DFT results

[r2SCAN] Al₉Ca₂Sr₃ [R-3m]: aluminum 3p occupation number per atom = 2.6, centre of gravity of the occupied Al 3p states with respect to the Fermi energy = -2.48 eV
[r2SCAN] InLa₂Zn₂ [P4/mbm]: indium 5s occupation number per atom = 1.3, centre of gravity of the occupied In 5s states with respect to the Fermi energy = -5.40 eV, indium 5p occupation number per atom = 2.7, centre of gravity of the occupied In 5p states with respect to the Fermi energy = -1.63 eV
[r2SCAN] Ag₄CaY₃ [P4/mmm]: yttrium 4d occupation number per atom = 2.2, centre of gravity of the occupied Y 4d states with respect to the Fermi energy = -1.86 eV, silver 4d occupation number per atom = 9.8, centre of gravity of the occupied Ag 4d states with respect to the Fermi energy = -5.15 eV
[r2SCAN] Cs₂F₇Ta [C2/c]: cesium 5p occupation number per atom = 6.0, occupied Cs 5p band center relative to the valence band maximum = -4.49 eV, tantalum 5d occupation number per atom = 2.0, occupied Ta 5d band center relative to the valence band maximum = -3.34 eV, fluorine 2p occupation number per atom = 5.6, occupied F 2p band center relative to the valence band maximum = -1.69 eV